crystal, system, method, remark, result
amorphous In-Zn oxide (In:Zn = 5:1), "O atom (neighbours In at 2.07 Å (which has 5 O), In at 2.10 Å (6 O), In at 2.17 Å (6 O), In at 2.38 Å (6 O)), defect-free, quenched sample 4, 1 eV broadening, energy scale calibrated to ZnO's measured peak", r2SCAN with a full core hole, such values missed their lab check; a learned potential made the glass, onset of the O K-edge absorption (where the cross-section reaches 0.25 Mb) 531.59 eV; centroid of the O K-edge absorption (over 528 to 548 eV) 538.47 eV; peak energy of the O K-edge absorption (1st of 3 peaks) 533.2 eV; peak energy of the O K-edge absorption (2nd of 3 peaks) 535.8 eV; peak energy of the O K-edge absorption (3rd of 3 peaks) 539.4 eV
amorphous In-Zn oxide (In:Zn = 2:1), "O atom (neighbours Zn at 1.97 Å (which has 4 O), Zn at 2.08 Å (4 O), In at 2.12 Å (5 O), In at 2.23 Å (6 O)), defect-free, quenched sample 6, 1 eV broadening, energy scale calibrated to ZnO's measured peak", LAK with a full core hole on r2SCAN geometries, such values missed their lab check; a learned potential made the glass, onset of the O K-edge absorption (where the cross-section reaches 0.25 Mb) 531.61 eV; centroid of the O K-edge absorption (over 528 to 548 eV) 538.45 eV; peak energy of the O K-edge absorption (1st of 3 peaks) 533.8 eV; peak energy of the O K-edge absorption (2nd of 3 peaks) 536.3 eV; peak energy of the O K-edge absorption (3rd of 3 peaks) 546.2 eV
amorphous InGaZnO4 of low density (4.75 g/cm³), "O atom (neighbours Zn at 1.89 Å (which has 4 O), Zn at 2.01 Å (4 O), In at 2.07 Å (5 O)), defect-free, quenched sample 7, 1 eV broadening, energy scale calibrated to ZnO's measured peak", LAK with a full core hole on r2SCAN geometries, such values missed their lab check; a learned potential made the glass, onset of the O K-edge absorption (where the cross-section reaches 0.25 Mb) 531.03 eV; centroid of the O K-edge absorption (over 528 to 548 eV) 538.27 eV; peak energy of the O K-edge absorption (1st of 2 peaks) 534.1 eV; peak energy of the O K-edge absorption (2nd of 2 peaks) 541.3 eV
"amorphous mixed oxide of indium, gallium and zinc in the atomic proportions 3:2:1", "O atom (neighbours In at 2.06 Å (which has 5 O), In at 2.07 Å (6 O), In at 2.13 Å (5 O)), pristine, quenched model 6, 1 eV broadening, energies calibrated against the measured ZnO peak", LAK with a full core hole on r2SCAN geometries, such values missed their lab check; a learned potential made the glass, onset of the O K-edge absorption (where the cross-section reaches 0.25 Mb) 531.45 eV; centroid of the O K-edge absorption (over 528 to 548 eV) 538.22 eV; peak energy of the O K-edge absorption (1st of 3 peaks) 533.0 eV; peak energy of the O K-edge absorption (2nd of 3 peaks) 536.5 eV; peak energy of the O K-edge absorption (3rd of 3 peaks) 538.7 eV
a-In-Ga-O (cation ratio In:Ga = 1:2), "O atom (of a hydroxyl; neighbours In at 2.22 Å (which has 6 O), In at 2.24 Å (7 O), In at 2.35 Å (6 O); H at 0.984 Å; 0.98 Å from the defect) at interstitial H (charge +1; as a hydroxyl; nearest metals Ga at 2.4 Å, In at 2.6 Å, In at 2.7 Å, In at 2.9 Å and Ga at 3.1 Å), 1 eV smearing, energy calibration from the experimental ZnO peak position", r2SCAN with half a core hole, such values missed their lab check; a learned potential made the glass, onset of the O K-edge absorption (where the cross-section reaches 0.25 Mb) 533.12 eV; centroid of the O K-edge absorption (over 528 to 548 eV) 540.10 eV; peak energy of the O K-edge absorption (1st of 3 peaks) 534.5 eV; peak energy of the O K-edge absorption (2nd of 3 peaks) 539.5 eV; peak energy of the O K-edge absorption (3rd of 3 peaks) 545.2 eV
a-In-Ga-O (cation ratio In:Ga = 2:1), "O atom (neighbours In at 2.06 Å (which has 5 O), In at 2.15 Å (6 O), In at 2.20 Å (6 O), In at 2.36 Å (6 O)), pristine, quenched model 3, 1 eV broadening, energies calibrated against the measured ZnO peak", r2SCAN with a full core hole, such values missed their lab check; a learned potential made the glass, onset of the O K-edge absorption (where the cross-section reaches 0.25 Mb) 531.34 eV; centroid of the O K-edge absorption (over 528 to 548 eV) 538.20 eV; peak energy of the O K-edge absorption (1st of 3 peaks) 533.1 eV; peak energy of the O K-edge absorption (2nd of 3 peaks) 535.5 eV; peak energy of the O K-edge absorption (3rd of 3 peaks) 539.0 eV
"amorphous mixed oxide of indium, gallium and zinc in the atomic proportions 1:2:1", "O atom (neighbours Ga at 1.87 Å (which has 4 O), Zn at 2.08 Å (4 O), In at 2.18 Å (6 O), In at 2.40 Å (6 O); 2.6 Å from the defect) at an O vacancy (charge +2; the missing O was bonded to 1 In and 2 Ga; nearest metals In at 2.4 Å, Ga at 2.4 Å, Zn at 2.7 Å, Zn at 2.8 Å and Zn at 3.0 Å), 1 eV smearing, energy calibration from the experimental ZnO peak position", r2SCAN with a full core hole, such values missed their lab check; a learned potential made the glass, onset of the O K-edge absorption (where the cross-section reaches 0.25 Mb) 532.14 eV; centroid of the O K-edge absorption (over 528 to 548 eV) 538.16 eV; peak energy of the O K-edge absorption (1st of 2 peaks) 534.3 eV; peak energy of the O K-edge absorption (2nd of 2 peaks) 537.8 eV
"amorphous mixed oxide of indium, gallium and zinc in the atomic proportions 2:1:3", "O atom (neighbours Ga at 1.86 Å (which has 4 O), Zn at 1.98 Å (4 O), Zn at 2.06 Å (4 O), In at 2.25 Å (6 O)), pristine, quenched model 6, 1 eV broadening, energies calibrated against the measured ZnO peak", r2SCAN with a full core hole, such values missed their lab check; a learned potential made the glass, onset of the O K-edge absorption (where the cross-section reaches 0.25 Mb) 532.59 eV; centroid of the O K-edge absorption (over 528 to 548 eV) 538.39 eV; peak energy of the O K-edge absorption (1st of 3 peaks) 535.3 eV; peak energy of the O K-edge absorption (2nd of 3 peaks) 538.4 eV; peak energy of the O K-edge absorption (3rd of 3 peaks) 543.6 eV
amorphous In-Zn oxide (In:Zn = 1:5), "O atom (neighbours Zn at 2.11 Å (which has 5 O), In at 2.15 Å (5 O), In at 2.19 Å (6 O), In at 2.25 Å (6 O)), defect-free, quenched sample 1, rearranged to a lower form, 1 eV broadening, energy scale calibrated to ZnO's measured peak", r2SCAN with half a core hole, such values missed their lab check; a learned potential made the glass, onset of the O K-edge absorption (where the cross-section reaches 0.25 Mb) 531.17 eV; centroid of the O K-edge absorption (over 528 to 548 eV) 538.22 eV; peak energy of the O K-edge absorption (1st of 3 peaks) 533.4 eV; peak energy of the O K-edge absorption (2nd of 3 peaks) 537.6 eV; peak energy of the O K-edge absorption (3rd of 3 peaks) 541.1 eV
amorphous Ga-Zn oxide (Ga:Zn = 5:1), "O atom (neighbours Ga at 1.84 Å (which has 4 O), Ga at 1.95 Å (4 O), Ga at 2.09 Å (4 O); 1.99 Å from the defect) at an O vacancy (charge +2; the missing O was bonded to 3 Ga; nearest metals Ga at 1.7 Å, Ga at 2.4 Å, Ga at 2.7 Å, Ga at 2.9 Å and Ga at 3.2 Å), 1 eV broadening, energy scale calibrated to ZnO's measured peak", r2SCAN with half a core hole, such values missed their lab check; a learned potential made the glass, onset of the O K-edge absorption (where the cross-section reaches 0.25 Mb) 532.54 eV; centroid of the O K-edge absorption (over 528 to 548 eV) 538.71 eV; peak energy of the O K-edge absorption (1st of 3 peaks) 534.2 eV; peak energy of the O K-edge absorption (2nd of 3 peaks) 537.2 eV; peak energy of the O K-edge absorption (3rd of 3 peaks) 541.0 eV
"amorphous mixed oxide of indium, gallium and zinc in the atomic proportions 1:3:2", "O atom (neighbours Ga at 1.88 Å (which has 4 O), Ga at 1.96 Å (5 O), In at 2.20 Å (5 O), Zn at 2.37 Å (5 O)), pristine, quenched model 5, 1 eV broadening, energies calibrated against the measured ZnO peak", LAK with a full core hole on r2SCAN geometries, such values missed their lab check; a learned potential made the glass, onset of the O K-edge absorption (where the cross-section reaches 0.25 Mb) 532.12 eV; centroid of the O K-edge absorption (over 528 to 548 eV) 538.67 eV; peak energy of the O K-edge absorption (1st of 3 peaks) 533.6 eV; peak energy of the O K-edge absorption (2nd of 3 peaks) 536.3 eV; peak energy of the O K-edge absorption (3rd of 3 peaks) 540.7 eV
a-Ga-Zn-O (cation ratio Ga:Zn = 2:1), "O atom (neighbours Ga at 1.82 Å (which has 4 O), Ga at 1.89 Å (5 O), Ga at 2.00 Å (5 O)), pristine, quenched model 8, 1 eV broadening, energies calibrated against the measured ZnO peak", r2SCAN with a full core hole, such values missed their lab check; a learned potential made the glass, onset of the O K-edge absorption (where the cross-section reaches 0.25 Mb) 532.27 eV; centroid of the O K-edge absorption (over 528 to 548 eV) 539.35 eV; peak energy of the O K-edge absorption (1st of 3 peaks) 534.5 eV; peak energy of the O K-edge absorption (2nd of 3 peaks) 538.1 eV; peak energy of the O K-edge absorption (3rd of 3 peaks) 540.8 eV